First-principles data

1. LiSrBi (space group Pnma): r2SCAN+rVV10 mean phonon frequency (Li) 282 cm-1, mean phonon frequency (Sr) 100 cm-1, mean phonon frequency (Bi) 69 cm-1
2. CoSc2IrO8 (space group Cmmm): r2SCAN+U mean phonon frequency (Co) 217 cm-1, mean phonon frequency (Sc) 252 cm-1, mean phonon frequency (Ir) 213 cm-1, mean phonon frequency (O) 427 cm-1
3. In2AlAsSe3 (space group Cm): r2SCAN+rVV10 mean phonon frequency (In) 123 cm-1, mean phonon frequency (Al) 307 cm-1, mean phonon frequency (As) 175 cm-1, mean phonon frequency (Se) 140 cm-1
4. YAg2InO4 (space group P-3m1): r2SCAN mean phonon frequency (Ag) 102 cm-1, mean phonon frequency (Y) 195 cm-1, mean phonon frequency (In) 162 cm-1, mean phonon frequency (O) 421 cm-1
5. LuMnO3 (space group Pnma): r2SCAN+U mean phonon frequency (Lu) 126 cm-1, mean phonon frequency (Mn) 293 cm-1, mean phonon frequency (O) 423 cm-1
6. V2GaC (space group P63/mmc): r2SCAN mean phonon frequency (V) 286 cm-1, mean phonon frequency (Ga) 156 cm-1, mean phonon frequency (C) 645 cm-1
7. BaFe2(P2O7)2 (space group C2/c): r2SCAN+U mean phonon frequency (Ba) 82 cm-1, mean phonon frequency (Fe) 250 cm-1, mean phonon frequency (P) 643 cm-1, mean phonon frequency (O) 516 cm-1
8. Ba2SrSi6O12N2 (space group P-3): r2SCAN mean phonon frequency (Ba) 88 cm-1, mean phonon frequency (Sr) 118 cm-1, mean phonon frequency (Si) 584 cm-1, mean phonon frequency (O) 493 cm-1, mean phonon frequency (N) 705 cm-1
9. MgSiS3 (space group P21/m): r2SCAN+rVV10 mean phonon frequency (Mg) 235 cm-1, mean phonon frequency (Si) 381 cm-1, mean phonon frequency (S) 250 cm-1
10. MnScAlS4 (space group Imma): r2SCAN mean phonon frequency (Mn) 133 cm-1, mean phonon frequency (Sc) 207 cm-1, mean phonon frequency (Al) 307 cm-1, mean phonon frequency (S) 243 cm-1
11. wurtz-stannite Cu2HgSiSe4: r2SCAN mean phonon frequency (Cu) 116 cm-1, mean phonon frequency (Hg) 57 cm-1, mean phonon frequency (Si) 346 cm-1, mean phonon frequency (Se) 157 cm-1
12. Ti2Si (space group P-62m): r2SCAN mean phonon frequency (Ti) 238 cm-1, mean phonon frequency (Si) 318 cm-1
13. L21 ScAu2Al: r2SCAN mean phonon frequency (Sc) 213 cm-1, mean phonon frequency (Au) 55 cm-1, mean phonon frequency (Al) 200 cm-1
14. Ba5CrN5 (space group C2/m): r2SCAN+rVV10 mean phonon frequency 264 cm-1, Debye temperature of the mean phonon frequency 507 K, widest phonon gap 236 cm-1, zero point energy 49.1 meV/atom, isochoric specific heat at 298 K 0.285 J/(g K)
15. Ag2Mn3S6 (space group C2/m): r2SCAN mean phonon frequency (Ag) 71 cm-1, mean phonon frequency (Mn) 192 cm-1, mean phonon frequency (S) 220 cm-1
16. PbGe(PO4)2 (space group C2/c): r2SCAN mean phonon frequency (Pb) 65 cm-1, mean phonon frequency (Ge) 286 cm-1, mean phonon frequency (P) 648 cm-1, mean phonon frequency (O) 524 cm-1